| Compound | System | Method | Remark | Result |
|---|---|---|---|---|
| bare (111)-oriented Cu₂O surface | ordered monolayer of the thiol C11H24S (R-SH → RS* + H*, R = undecyl, H* on a surface anion), coverage 3.23 molecules nm⁻², 1 per surface cell | r2SCAN+rVV10 on rev-vdW-DF2 geometries | this kind of calculation missed its lab check; such changes were mostly too negative; a non-stoichiometric surface may be more stable; includes a rearrangement of the surface | change in work function on coating (the step in the vacuum level, with no band bending) -1.37 eV |
| bare (101̄0)-oriented GaN surface | ordered monolayer of the thiol C18H38S (R-SH → RS* + H*, R = octadecyl, H* on a surface anion), coverage 2.43 molecules nm⁻², 2 per surface cell | BEEF-vdW on rev-vdW-DF2 geometries | this kind of calculation missed its lab check; such changes were mostly too negative | change in work function on coating (the step in the vacuum level, with no band bending) -0.70 eV |
| bare Ir(111) | ordered monolayer of the thiol C12H26S (R-SH → RS* + ½ H2, R = dodecyl), 3.93 molecules per nm², 1 per cell | optB88-vdW on rev-vdW-DF2 geometries | this kind of calculation missed its lab check; such changes were mostly too negative; noisy by about 0.05 eV | change in work function on coating -1.94 eV |
| bare Ru(0001) substrate | ordered monolayer of the alcohol C8H18O (R-OH → RO* + ½ H2, R = octyl), coverage 5.29 molecules nm⁻², 1 per surface cell | rev-vdW-DF2 | this kind of calculation missed its lab check; such changes were mostly too negative | change in work function on coating -2.20 eV |
| bare (101) surface of anatase TiO₂ | ordered monolayer of the thiol C12H26S (R-SH → RS* + H*, R = dodecyl, H* on a surface anion), coverage 5.17 molecules nm⁻², 2 per surface cell | optB88-vdW on rev-vdW-DF2 geometries | this kind of calculation missed its lab check; such changes were mostly too negative; protons moved, so the layer isn't quite the equation's product | change in work function on coating (the step in the vacuum level, with no band bending) -1.30 eV |
| bare W(110) substrate | ordered monolayer of the carboxylic acid C9H18O2 (R-COOH → RCOO* + ½ H2, R = octyl), coverage 4.72 molecules nm⁻², 1 per surface cell | optB88-vdW on rev-vdW-DF2 geometries | this kind of calculation missed its lab check; such changes were mostly too negative; noisy by about 0.05 eV | change in work function on coating -2.22 eV |
| bare Cu(111) substrate | ordered monolayer of the carboxylic acid C7H5F9O2 (R-COOH → RCOO* + ½ H2, R = 1H,1H,2H,2H-perfluorohexyl), coverage 2.6 molecules nm⁻², 1 per surface cell | BEEF-vdW on rev-vdW-DF2 geometries | this kind of calculation missed its lab check; such changes were mostly too negative | change in work function on coating -0.08 eV |
| clean (1̄11) surface of monoclinic ZrO₂ | ordered monolayer of the sulfonic acid C8H18O3S (R-SO3H → RSO3* + H*, R = octyl, H* on a surface anion), coverage 4.51 molecules nm⁻², 2 per surface cell | BEEF-vdW on rev-vdW-DF2 geometries | this kind of calculation missed its lab check; such changes were mostly too negative | change in work function on coating (the step in the vacuum level, with no band bending) -0.35 eV |
| H–Si(100)-2×1 (two H per dimer, one on each Si) | ordered monolayer of the alkene C14H28 (Si-H* + R-CH=CH2 → Si-CH2CH2R*, R = dodecyl), coverage 3.38 molecules nm⁻², 2 per surface cell | rev-vdW-DF2 | this kind of calculation missed its lab check; such changes were mostly too negative | change in work function on coating (the step in the vacuum level, with no band bending) -0.71 eV |
| bare (100)-oriented TiN surface | ordered monolayer of the amine C8H19N (R-NH2 → RNH2*, R = octyl), coverage 3.2 molecules nm⁻², 2 per surface cell | BEEF-vdW on rev-vdW-DF2 geometries | this kind of calculation missed its lab check; such changes were mostly too negative | change in work function on coating -1.28 eV |
| bare Ta(110) substrate | ordered monolayer of the phosphonic acid C10H6F17O3P (R-PO(OH)2 → RPO3H* + ½ H2, R = 1H,1H,2H,2H-perfluorodecyl), coverage 3.26 molecules nm⁻², 1 per surface cell | rev-vdW-DF2 | this kind of calculation missed its lab check; such changes were mostly too negative | change in work function on coating -1.80 eV |
| α-Al₂O₃(0001) hydroxylated to 15.3 bridge-bonded OH per nm² | ordered monolayer of the aminosilane C12H29NSi (O-H* + R-SiMe2(NMe2) → O-SiMe2R* + HNMe2, R = octyl), coverage 2.04 molecules nm⁻², 2 per surface cell | BEEF-vdW on rev-vdW-DF2 geometries | this kind of calculation missed its lab check; such changes were mostly too negative | change in work function on coating (the step in the vacuum level, with no band bending) 0.63 eV |
| clean (1̄11) surface of monoclinic HfO₂ | ordered monolayer of the phosphonic acid C11H26NO3P (R-PO(OH)2 → RPO3H* + H*, R = 11-aminoundecyl, H* on a surface anion), coverage 2.29 molecules nm⁻², 1 per surface cell | optB88-vdW on rev-vdW-DF2 geometries | this kind of calculation missed its lab check; such changes were mostly too negative; protons moved, so the layer isn't quite the equation's product | change in work function on coating (the step in the vacuum level, with no band bending) -1.92 eV |
| bare Co(0001) substrate | ordered monolayer of the carboxylic acid C12H24O2 (R-COOH → RCOO* + ½ H2, R = undecyl), coverage 4.76 molecules nm⁻², 1 per surface cell | rev-vdW-DF2 | this kind of calculation missed its lab check; such changes were mostly too negative | change in work function on coating -1.52 eV |
| bare wurtzite ZnO(10-10) | ordered monolayer of the phosphonic acid C18H39O3P (R-PO(OH)2 → RPO3H* + H*, R = octadecyl, H* on a surface anion), coverage 3.98 molecules nm⁻², 2 per surface cell | BEEF-vdW on rev-vdW-DF2 geometries | this kind of calculation missed its lab check; such changes were mostly too negative; a proton has passed between the heads, so the equation gives their average form | change in work function on coating (the step in the vacuum level, with no band bending) -0.19 eV |
| bare Au(111) | ordered monolayer of the thiol C12H26S (R-SH → RS* + ½ H2, R = dodecyl), 4.58 molecules per nm², 1 per cell | optB88-vdW on rev-vdW-DF2 geometries | this kind of calculation missed its lab check; without the metal adatoms that real thiolates bind; such changes were mostly too negative; noisy by about 0.05 eV; without the herringbone reconstruction | change in work function on coating -1.39 eV |
| β-Si3N4(0001) with 6.0 OH and 6.0 NH per nm² | ordered monolayer of the aminosilane C8H21NSi (O-H* + R-SiMe2(NMe2) → O-SiMe2R* + HNMe2, R = butyl), 2 molecules per nm², 1 per cell | rev-vdW-DF2 | this kind of calculation missed its lab check; such changes were mostly too negative | change in work function on coating (the step in the vacuum level, with no band bending) -1.11 eV |
| (101) face of α-cristobalite (SiO₂) bearing 4.9 single silanol groups per square nanometre | ordered monolayer of the silanetriol C10H7F17O3Si (O-H* + R-Si(OH)3 → O-Si(OH)2R* + H2O, R = 1H,1H,2H,2H-perfluorodecyl), coverage 2.45 molecules nm⁻², 1 per surface cell | r2SCAN+rVV10 on rev-vdW-DF2 geometries | this kind of calculation missed its lab check; such changes were mostly too negative; the silanes aren't cross-linked | change in work function on coating (the step in the vacuum level, with no band bending) 0.90 eV |
| bare Ag(111) substrate | ordered monolayer of the thiol C6H5F9S (R-SH → RS* + ½ H2, R = 1H,1H,2H,2H-perfluorohexyl), coverage 3.47 molecules nm⁻², 1 per surface cell | optB88-vdW on rev-vdW-DF2 geometries | this kind of calculation missed its lab check; without the metal adatoms that real thiolates bind; such changes were mostly too negative; noisy by about 0.05 eV | change in work function on coating 0.97 eV |
| clean (001) surface of monoclinic WO₃ | ordered monolayer of the thiol C12H10S (R-SH → RS* + H*, R = biphenyl-4-yl, H* on a surface anion), coverage 1.84 molecules nm⁻², 1 per surface cell | optB88-vdW on rev-vdW-DF2 geometries | this kind of calculation missed its lab check; such changes were mostly too negative; protons moved, so the layer isn't quite the equation's product | change in work function on coating (the step in the vacuum level, with no band bending) -1.25 eV |
| bare Rh(111) | ordered monolayer of the thiol C8H18S (R-SH → RS* + ½ H2, R = octyl), 4.6 molecules per nm², 2 per cell | rev-vdW-DF2 | this kind of calculation missed its lab check; such changes were mostly too negative | change in work function on coating -1.73 eV |